Calculated properties

crystal & space group & system & functional & remark & surface formation energy [J m-2] & expt. \\
\hline
Al$_3$NiPt(11$\bar{2}$0) surface & P3m1, trigonal & 4.1 Å thin film & GGA-PBEsol & doubtful: it includes the strain energy of another functional's geometry & 1.85 & - \\
AlGaNP(11$\bar{2}$0) surface & P3m1, trigonal & 5.2 Å thin film & PET-MAD-S 1.6 (machine-learned potential) & - & 0.74 & - \\
Mo$_5$Nb(010) surface & Cmmm, orthorhombic & 13.3 Å thin film & GGA-PBE & doubtful: it includes the strain energy of another functional's geometry & 2.91 & - \\
AlBN$_2$(11$\bar{2}$0) surface & R3m, rhombohedral & 14.2 Å thin film & GGA-PBE & doubtful: it includes the strain energy of another functional's geometry & 0.44 & - \\
Al & Fm-3m & (001) surface, 22.1 Å film & DFT-LDA & - & 1.16 & Al (Fm-3m): mean surface energy = 0.98 J/m² (crystal-vapor) \\
ordered In$_{0.5}$Ga$_{0.5}$Sb(100) surface & Pmn2$_1$, orthorhombic & 4.4 Å thin film & DFT-LDA & - & 0.46 & - \\
hexagonal VSi$_2$(0001) surface & - & 8.4 Å thin film & DFT-LDA & doubtful: it includes the strain energy of another functional's geometry & 2.54 & - \\
HgTe & F-43m & (110) surface, 9.4 Å film & PET-OMat-S (machine-learned potential) & - & 0.09 & - \\
corundum-type In$_2$O$_3$(0001) surface & R$\bar{3}$c, rhombohedral & 4.9 Å thin film & PET-OMat-S (machine-learned potential) & - & 1.08 & - \\
Ge$_2$SiC(100) surface & Pmn2$_1$, orthorhombic & 9.3 Å thin film & GGA-PBEsol & - & 1.40 & - \\
NbTa$_2$Ge$_6$(001) surface & C222, orthorhombic & 13.6 Å thin film & GGA-PBE & - & 1.73 & - \\
GaSb & Pa-3 & (001) surface, 11.3 Å film & PET-OMat-S (machine-learned potential) & - & 0.34 & - \\
MgGeO$_3$ ilmenite(11$\bar{2}$0) surface & - & 9.9 Å thin film & DFT-LDA & doubtful: it includes the strain energy of another functional's geometry & 1.81 & - \\
Te$_5$Se(100) surface & C2, monoclinic & 11.8 Å thin film & r²SCAN+rVV10 & - & 0.52 & - \\
NaCl-type BaSe(110) surface & - & 9.3 Å thin film & SCAN & doubtful: it includes the strain energy of another functional's geometry & 0.67 & - \\
GeCSi6 & Cm & (010) surface, 5.6 Å film & GGA-PBEsol & doubtful: it includes the strain energy of another functional's geometry & 1.33 & - \\
ordered In$_{0.8}$Ga$_{0.2}$Sb(11$\bar{2}$0) surface & R3m, rhombohedral & 4.6 Å thin film & GGA-PBEsol & - & 0.38 & - \\
rutile-type MgF$_2$(001) surface & - & 9.3 Å thin film & GGA-PBE & - & 0.93 & - \\
ordered TlAl$_{0.5}$In$_{0.5}$Se$_2$(100) surface & I$\bar{4}$2m, tetragonal & 12.0 Å thin film & r2SCAN meta-GGA & - & 0.20 & - \\
Si$_2$CGe(100) surface & Pmn2$_1$, orthorhombic & 8.5 Å thin film & PET-MAD-S 1.6 (machine-learned potential) & - & 1.20 & - \\
NiCoB$_2$(010) surface & Amm2, orthorhombic & 4.3 Å thin film & GGA-PBEsol & - & 3.25 & - \\
WSiC$_2$(10$\bar{1}$0) surface & P6$_3$mc, hexagonal & 8.1 Å thin film & GGA-PBE & - & 1.56 & - \\
ScInCu$_2$O$_4$(11$\bar{2}$0) surface & P$\bar{3}$m1, trigonal & 6.5 Å thin film & DFT-LDA & doubtful: it includes the strain energy of another functional's geometry & 1.19 & - \\
NaGaSe2 & I4/mcm & (101) surface, 7.4 Å film & optB88-vdW & doubtful: it includes the strain energy of another functional's geometry & 0.59 & - \\
S-Al$_2$CuMg(001) surface & - & 10.6 Å thin film & GGA-PBE & doubtful: it includes the strain energy of another functional's geometry & 1.37 & - \\
ordered PtGe$_{0.5}$Si$_{0.5}$(010) surface & P2$_1$/m, monoclinic & 3.7 Å thin film & rSCAN & doubtful: it includes the strain energy of another functional's geometry & 0.99 & - \\
AgCu3O2 & Cmce & (110) surface, 8.7 Å film & MACE-MPA-0 (machine-learned potential) & - & 0.74 & - \\
MgCdHg3S5 & Imm2 & (100) surface, 4.1 Å film & r2SCAN meta-GGA & - & 0.30 & - \\
Sr4SSe3 & R-3m & (10-10) surface, 6.3 Å film & GGA-PBEsol & - & 0.95 & - \\
B2 KI(110) surface & - & 9.2 Å thin film & PBE+D4 & doubtful: it includes the strain energy of another functional's geometry & 0.20 & KI (Fm-3m): surface energy = 0.139 J/m² ((001) face, extrapolated to 0 K, cleavage or contact angle) \\
antifluorite Mg$_2$Ge(111) surface & Fm$\bar{3}$m, cubic & 11.1 Å thin film & PET-MAD-S 1.6+D3(BJ) (machine-learned potential) & - & 0.87 & - \\
ordered Hf$_{0.25}$Ti$_{0.75}$(110) surface & Pmmm, orthorhombic & 4.9 Å thin film & GGA-PBE & - & 1.64 & - \\